Calculated properties

Within DD-PBE0 on HSE06 geometries, Mg_Si in α-quartz SiO2 in P3221, #154 (charge -1, spin 1/2, about C1 symmetry, nucleus: Si with 4 O at 1.57 to 1.64 Å, 3.99 Å from the atom with the most spin) (remark: HSE06, which gave the structure, may spread the hole too far; the isotropic part lacks core polarization) is found to have an isotropic hyperfine constant a(²⁹Si) of 1.65 MHz and an anisotropic ²⁹Si hyperfine constant b (A∥ = a + 2b) of -0.50 MHz. the 180° domain wall on (11-20) in wurtzite Al0.833Sc0.083Y0.083N (the armchair inversion boundary, one random arrangement of 240 sites) was studied in r2SCAN+rVV10 (remark: not checked against measurements), where its wall energy equals 251 mJ/m² and its mean energy barrier for one-step propagation of a planar domain wall equals 236 mJ/m². Within a collision-limit estimate on PBE0-D3(BJ), the gas-phase reaction In(OiPr)3 → In(OiPr)2 + OiPr (remark: not checked against measurements) is found to have a log10 of the upper-bound first-order rate constant (s⁻¹) in the high-pressure limit at 200 °C of -10.3, a log10 of the upper-bound first-order rate constant (s⁻¹) in the high-pressure limit at 300 °C of -4.9 and a log10 of the upper-bound first-order rate constant (s⁻¹) in the high-pressure limit at 400 °C of -1.0. Within HSE06 on r2SCAN geometries, a Ga atom (bonded to 4 O at 1.84 to 1.89 Å) (the higher in coupling of 2 such) in amorphous In-Ga mixed oxide with a molar In-to-Ga ratio of 1:5 (defect-free, quenched sample 1) (remark: such values missed their lab check; a learned potential made the glass) is found to have a NQCC C_Q for Ga-71 of 10.3 MHz. Sn on Si's site next to interstitial Si in diamond cubic Si in Fd-3m (net spin 1 μB at charge +1 and 0 μB at charge 0, in a metastable form at charge +1) was studied in DD-r2SCAN + one-dimensional multiphonon theory with HSE06 coupling (remark: one charge is never the lowest (negative U); it has rearranged away from the named sites; the pair isn't bound at some charges; one vibration describes it poorly; from an extrapolated curve; such values missed their lab check badly, and real capture can be far faster), where its direct multiphonon hole capture cross-section at 300 K, charge state 0 equals 1e-15 cm². A Ti atom (bonded to 2 O at 1.88 to 1.90 Å and 5 N at 2.17 to 2.58 Å; 0.4 Å outside the electrode's outer plane) in a stack of TiN(001)/a-ZrO2/TiN(001) stack with 5.2 extra O atoms per nm² was studied in r2SCAN (remark: one small model of the interface), where its ground-state net Bader charge on the titanium atom equals 2.12 e. Within LAK with a full core hole on r2SCAN geometries, an O atom (of a hydroxyl; neighbours Zn at 1.98 Å (which has 4 O), In at 2.20 Å (6 O), In at 2.46 Å (6 O); H at 0.980 Å; 0.98 Å from the defect) at interstitial H (charge +1; as a hydroxyl; nearest metals Zn at 2.4 Å, In at 2.7 Å, In at 2.9 Å, Zn at 2.9 Å and In at 2.9 Å) in non-crystalline InGaZnO4 (1 eV broadening, energy scale calibrated to ZnO's measured peak) (remark: not checked against measurements; a learned potential made the glass; includes a lasting rearrangement of the glass) is found to have a maximum cross-section σ_max of the 1st of 2 O K-edge absorption peaks of 1.26 Mb and a peak absorption cross section at the oxygen K edge (2nd peak out of 2) of 1.07 Mb. Within rev-vdW-DF2//r2SCAN+rVV10, tetrakis(dimethylamido)hafnium adsorbed on a full inhibitor layer of bis(dimethylamino)dimethylsilane (bound by SiMe2(NMe2)2 → SiC6H17N2* + ½ H2; 1.9 per nm²) on bare Ru(0001) (1.57 nm² cell) (remark: not checked against measurements) is found to have a non-dissociative adsorption energy (negative if bound) of -0.58 eV.